alpha-quartz SiO2 in P3221, N on O's site next to P on Si's site, charge +1, spin 1/2, about C1 symmetry, nucleus: O with 2 Si at 1.60 to 1.62 Å, 2.69 Å from the atom with the most spin
functional: r2SCAN on HSE06 geometries
remark: in a test radical the isotropic part was over 25% off the all-electron value
isotropic ¹⁷O HFCC: -3.94 MHz
¹⁷O dipolar hyperfine coupling T (A∥ = a_iso + 2T): -8.51 MHz